Simulation summary

## product complex of the gas-phase protolysis Ru(EtCp)(dmpd) + N2H4 → Ru(NH2NH)(dmpd) + EtCpH, singlet; EtCpH: 1-ethylcyclopentadiene, dmpd: 2,4-dimethylpentadienyl
ωB97X-D3(BJ) results
r(H–C) for the bond made in the reaction: 1.10 Å
bond order (Mayer) of the H–C bond formed on going from reactants to products: 0.89

## transition state for Al(CH3)3 + Si(OH)(CH3)(OSiH3)2 → Al(OSi(CH3)(OSiH3)2)(CH3)2 + CH4 in the gas phase, singlet path; second reactant: a molecular model of a silanol beside a methyl; surface modeled: a low-k organosilicate
ωB97X-D3(BJ) results
r(H–C) for the bond being formed: 1.54 Å
Mayer bond order of the forming H-C bond: 0.35

## transition state for Al(CH3)3 + Si(NH2)4 → Al(NHSi(NH2)3)(CH3)2 + CH4 in the gas phase, singlet path; second reactant: a molecular model of an amino group; surface modeled: silicon nitride
ωB97X-D3(BJ) results
r(H–C) for the bond being formed: 1.44 Å
Mayer bond order of the forming H-C bond: 0.44

## product complex of the gas-phase protolysis Pt(MeCp)(CH3)3 + HI → Pt(CH3)3I + MeCpH, singlet; MeCpH: 1-methylcyclopentadiene
ωB97X-D3(BJ) results
r(H–C) for the bond made in the reaction: 1.10 Å
bond order (Mayer) of the H–C bond formed on going from reactants to products: 0.92

## reactant complex of the gas-phase reaction RuCp2 + C6H5OH → Ru(OC6H5)Cp + CpH, singlet; second reactant: a molecular model of a phenolic hydroxyl; surface modeled: an oxidised carbon mask, or a resist
ωB97X-D3(BJ) results
r(H–C) for the bond made in the reaction: 2.54 Å
bond order (Mayer) of the H–C bond formed on going from reactants to products: 0.00

## transition state of the gas-phase protolysis Rh(CH2CHCHCH2)Cp + N2H4 → Rh(CH2CHCHCH2)(NH2NH) + CpH, singlet pathway
ωB97X-D3(BJ) results
r(H–C) for the bond being formed: 1.35 Å
Mayer bond order of the forming H-C bond: 0.57